DFT results

| crystal | method | B-H distance in the transition state (breaking bond) [Å] | magnitude of the transition state's imaginary frequency (rigid slab) [cm-1] | net Bader charge on the adsorbate in the transition state [e] | zero-point correction to the forward barrier [eV] |
|---|---|---|---|---|---|
| BH$_2$* → BH* + H* on Mo(321) | rev-vdW-DF2 | 1.79 | 763 | -0.95 | -0.09 |